Simulation summary

Q: What does WC give for In$_{4}$SbBi$_{3}$ [Pmma] (shear strain of +4.5% between the [100] and [001] directions)?
A: The shearing stress is 0.623 GPa.

Q: What does GW (G0W0 from PBEsol) give for KBiTi$_{2}$O$_{6}$ [P4/mmm] (under 10 GPa)?
A: The calculated bandgap energy is 3.49 eV.
Measurements on K0.5Bi0.5TiO3 (alloy, P4mm) at ambient pressure find an optical gap of 3.01 eV (ceramic, direct, UV-visible).